DFT results

bare Cu(111), surface Cu atom (bonded to 2 H and 9 Cu; 0.1 Å above the adsorbate-free surface's top heavy atom) beside reacted GeH2 (split into Ge (on Cu) and 2 × H (on Cu)), coverage 1.14 per nm² / r2SCAN on r2SCAN+rVV10 geometries (remark: other products may be lower) / initial-state Bader charge of Cu (no core hole) 0.17 e / atoms-in-molecules (AIM) charge on Cu with the core vacancy present and its charge counted 0.68 e